{"compound": "CdMgSSe", "space_group": "Cm", "method": "PBEsol", "incompressibility [GPa]": 54}
{"compound": "Sn2GeSi5", "space_group": "R3m", "method": "PBEsol", "incompressibility [GPa]": 71}